PBEsol on r2SCAN+rVV10 geometries run on freestanding HfO2 membrane with (101) faces and 7 cation layers, derived from the centrosymmetric Pbcn polymorph, indices defined for lattice constants 4.9, 5.7, 5.2 Å, nothing adsorbed (remark: not checked against measurements) finished: surface energy (mean of both faces) = 1.6 J/m^2, energy with respect to the bulk monoclinic (P21/c) phase = 717.5 meV per cation, total energy of the corresponding bulk phase relative to the bulk m-phase (P21/c) = 133.1 meV per cation, absolute electrostatic potential energy difference between the vacuum regions on either side of the slab = 0.28 eV
one-shot HSE06 on r2SCAN+rVV10 orbitals and geometries run on freestanding Hf0.5Zr0.5O2 membrane with (110) faces and 3 cation layers, derived from the centrosymmetric Pbcn polymorph, indices defined for lattice constants 5.0, 5.7, 5.2 Å, hafnium and zirconium occupying alternate planes, nothing adsorbed (remark: not checked against measurements) finished: surface energy (mean of both faces) = 1.4 J/m^2, energy with respect to the bulk monoclinic (P21/c) phase = 656.3 meV per cation, total energy of the corresponding bulk phase relative to the bulk m-phase (P21/c) = 82.6 meV per cation